Computed values

formula & symmetry & case & theory & remark & result \\
\hline
ScAlO3 & R3c & neutral O vacancy, 40-atom cell, from the pure elements & PBE & doubtful: it includes the strain energy of another functional's geometry & formation energy E_f 6.42 eV \\
face-centered cubic rhodium & - & (001) surface, film 17.2 angstroms in thickness & PET-MAD-S 1.6 (machine-learned potential) & - & E_surf 2.61 J m⁻² \\
As2 Ga3 Sb1 & I-4m2 & (100) surface, film 8.4 angstroms in thickness & PBE & - & E_vac − E_VBM 4.70 eV \\
MgZn2Te3 & Imm2 & (100) surface, 8.7 Å film & LDA & doubtful: it includes the strain energy of another functional's geometry & E_surf 0.40 J m⁻² \\